{"formula": "CaPdAu2Ga4", "sg": "R-3m", "xc": "r²SCAN", "first-neighbor distance r(Au–Ga) [angstrom]": 2.52, "first-neighbor distance r(Pd–Ga) [angstrom]": 2.57, "first-neighbor distance r(Ca–Au) [angstrom]": 3.16}
{"formula": "Y4Ge2N", "sg": "I4/mmm", "xc": "r²SCAN", "first-neighbor distance r(Y–N) [angstrom]": 2.29, "first-neighbor distance r(Y–Ge) [angstrom]": 2.93}
{"formula": "UTeSe", "sg": "Pnma", "xc": "r²SCAN+rVV10", "first-neighbor distance r(U–Se) [angstrom]": 2.90, "first-neighbor distance r(U–Te) [angstrom]": 3.27}
{"formula": "ScPt4", "sg": "Imma", "xc": "r²SCAN", "Pt–Pt nearest-neighbor distance [angstrom]": 2.62, "first-neighbor distance r(Sc–Pt) [angstrom]": 2.78}
{"formula": "Zr2In3", "sg": "Fdd2", "xc": "r²SCAN", "first-neighbor distance r(Zr–In) [angstrom]": 2.97, "In–In nearest-neighbor distance [angstrom]": 3.01}
{"formula": "TlInGe2Br8", "sg": "P-1", "xc": "r²SCAN+rVV10", "first-neighbor distance r(Ge–Br) [angstrom]": 2.44, "first-neighbor distance r(In–Br) [angstrom]": 2.59, "first-neighbor distance r(Tl–Br) [angstrom]": 3.27}
{"formula": "BaZnCm2S5", "sg": "I4/mcm", "xc": "r²SCAN", "first-neighbor distance r(Zn–S) [angstrom]": 2.29, "nearest-neighbour distance d(Cm–S) [angstrom]": 2.76, "first-neighbor distance r(Ba–S) [angstrom]": 3.37}
{"formula": "ScMgNiRu", "sg": "F-43m", "xc": "r²SCAN", "first-neighbor distance r(Mg–Ni) [angstrom]": 2.70, "first-neighbor distance r(Sc–Ni) [angstrom]": 2.70, "first-neighbor distance r(Sc–Ru) [angstrom]": 2.70}
{"formula": "YCu4Al8", "sg": "I4/mmm", "xc": "r²SCAN", "first-neighbor distance r(Cu–Al) [angstrom]": 2.54, "Al–Al nearest-neighbor distance [angstrom]": 2.65, "first-neighbor distance r(Y–Al) [angstrom]": 3.04}
{"formula": "LaYAu2Ga2", "sg": "P-3m1", "xc": "r²SCAN", "first-neighbor distance r(Au–Ga) [angstrom]": 2.62, "first-neighbor distance r(Y–Au) [angstrom]": 3.09, "first-neighbor distance r(La–Ga) [angstrom]": 3.37}
{"formula": "BiAsSe3", "sg": "P21/m", "xc": "r²SCAN+rVV10", "first-neighbor distance r(As–Se) [angstrom]": 2.41, "first-neighbor distance r(Bi–Se) [angstrom]": 2.80}
{"formula": "Cu3Au7Al2", "sg": "P-1", "xc": "r²SCAN", "first-neighbor distance r(Cu–Au) [angstrom]": 2.47, "Cu–Cu nearest-neighbor distance [angstrom]": 2.49, "first-neighbor distance r(Au–Al) [angstrom]": 2.59}